Simulation summary

| crystal | space group | system | functional | effective mass of electrons [m_e] |
|---|---|---|---|---|
| Sr2HfTiO6 | Amm2, orthorhombic | [010] axis strained by -4.5%, remaining dimensions unchanged | DFT-PBEsol | 1.24 |
| CsCNS | Pnma, orthorhombic | (001) biaxial strain, ε_∥ = +1%, ε_⊥ = 0 | DFT-PBEsol | 0.89 |